DFT results

* a-InGaZnO4 (low density, 5.53 g/cc), Zn atom (bonded to 4 O; 3.85 Å from the defect) at interstitial H (charge +1; as a hydroxyl; nearest metals In at 2.6 Å, Ga at 2.6 Å, In at 3.0 Å, Ga at 3.0 Å and Zn at 3.5 Å): r2SCAN (remark: such values missed their lab check; a learned potential made the glass; includes a lasting rearrangement of the glass; the sign means little, as η is near 1) electric quadrupole interaction constant C_Q(⁶⁷Zn) -21.1 MHz, quadrupolar asymmetry parameter η_Q 0.96